DFT results

Q: What does DFT-HSE06 give for FePd3 [#139]?
A: The density of electronic states g(E) within roughly 0.2 eV on either side of the Fermi level is 0.319 states/eV per atom, the spin polarization around the Fermi energy is -26.31 % and the maximum spin magnetic moment on a single atom is 3.744 μ_B.
In the lab, FePd3 (Cu3Au type, Pm-3m) shows an ordered moment of 2.86 μB (for Fe).

Task: estimate the MS0 result for HfO3 [#63] (+1% equibiaxial strain in (010)) (remark: doubtful).
Answer: orientationally averaged effective hole mass (harmonic average) 3.440 mₑ